DFT results

MgCd2NpO6 (#14) / DFT-r2SCAN / formation enthalpy -2.34 eV atom⁻¹
La4PdSn8 (#25) / DFT-r2SCAN / elastic stiffness constant C11 118 GPa / elastic stiffness constant C12 38.6 GPa / elastic stiffness constant C13 38.7 GPa / elastic stiffness constant C22 100 GPa / elastic stiffness constant C23 46.4 GPa / elastic stiffness constant C33 66.1 GPa
PSe (#12) / r2SCAN+rVV10 / m_e* along b 0.13 m_e / conduction-band effective mass at 13° from the a axis 0.45 m_e / effective electron mass at 13° to the ab-plane normal 2.0 m_e
CaNi12B6 (#166) / DFT-r2SCAN / ħω_p 3.25 eV / r.m.s. Fermi speed 3.00 ×10⁵ m/s / ρ_0 × λ 14.5 ×10⁻¹⁶ Ω m² / ω_p,min 3.24 eV / highest plasma frequency ω_p in any direction 3.28 eV / ρ × λ (best axis) 14.1 ×10⁻¹⁶ Ω m²
V2SiTe4 (P21/c) / r2SCAN+rVV10 / m_h at 18° to the (100) plane normal 1.5 m_e / hole effective mass along the b axis 3.0 m_e / effective hole mass along a direction tilted 18° from the c axis 3.6 m_e
YIrPO (#129) / DFT-HSE06 / calculated band gap in the presence of spin-orbit coupling 0.00 eV
SmRu3B2 (#191) / DFT-r2SCAN / absorptive part of the interband relative permittivity at 0.5 eV 57 / absorptive part of the interband relative permittivity at 0.75 eV 54 / absorptive part of the interband relative permittivity at 1 eV 55 / absorptive part of the interband relative permittivity at 1.25 eV 42 / absorptive part of the interband relative permittivity at 1.5 eV 20 / absorptive part of the interband relative permittivity at 2 eV 14
Y6Mg5Ge (Cmmm) / DFT-r2SCAN / ε_1 at 633 nm -3.4 / absorptive part ε_2 of the complex permittivity for 633 nm light 18